monoclinic Ag6MnFe2O6 (space group C2/c)
functional: PBE+U
maximum site-projected spin moment: 4.530 Bohr magnetons

monoclinic CaLaV2O6 (space group P2_1)
functional: PBE+U
maximum site-projected spin moment: 1.620 Bohr magnetons

orthorhombic CuInSn2O6 (space group Pmm2)
functional: HSE03
maximum site-projected spin moment: 0.069 Bohr magnetons

rhombohedral V2O3, -2.4% uniaxial strain along [0001]
functional: PBEsol
maximum site-projected spin moment: 0.794 Bohr magnetons
strain energy: 4.589 meV per atom
σ (uniaxial, tension positive): -6.097 GPa
expt.: unstrained V2O3 (R-3c): ordered moment = 1.2 μB (for V)

tetragonal LiCuCrF6 (space group P4_2nm)
functional: r²SCAN
maximum site-projected spin moment: 2.850 Bohr magnetons

monoclinic Sc2BiFeO6 (space group Cm)
functional: PBEsol
maximum site-projected spin moment: 3.785 Bohr magnetons

monoclinic CuZn5O6 (space group Cm)
functional: BLYP
maximum site-projected spin moment: 0.000 Bohr magnetons

Mn2SnMoO7 (space group Cm), -1% biaxial strain in the (001) plane
functional: LDA
maximum site-projected spin moment: 4.181 Bohr magnetons
strain energy: 1.704 meV per atom
direction-averaged in-plane stress σip (positive for tension): -1.712 GPa